HSEsol gives neutral interstitial F in BaO2F (R3m) (calculated in a cell of 32 atoms) (remark: doubtful: the cells may be in different spin or electronic states, so their differences needn't come from the stated change) a D(E) averaged from about 0.4 eV below to about 0.4 eV above EF of 0.317 states/eV per atom.